Simulation summary

tetragonal Ba4MnO6 [I4/mmm] was studied in r²SCAN, where its largest local moment equals 2.47 μ_B, its magnetization equals 0.00 T and its energetic preference for ferromagnetism over the lowest-lying alternative ordering equals -48 meV per magnetic atom.